Calculated properties

| Formula | Space group | Case | Method | Mobility of electrons at 300 K by AMSET [cm²/(V s)] | Seebeck coefficient with 10¹⁹ electrons per cm³ at 300 K by AMSET [μV/K] | Peak power factor with electrons at 300 K by AMSET [μW/(cm K²)] |
|---|---|---|---|---|---|---|
| cubic cesium hexaiodotitanate | Fm-3m | temperature: 300, carriers: electrons, doping: 19 | AMSET in r2SCAN with spin-orbit coupling | 2 | -474 | 13.8 |
| vacancy-ordered double perovskite Cs2PdBr6 | Fm-3m | temperature: 300, carriers: electrons, doping: 19 | AMSET in r2SCAN with spin-orbit coupling | 11 | -327 | 12.3 |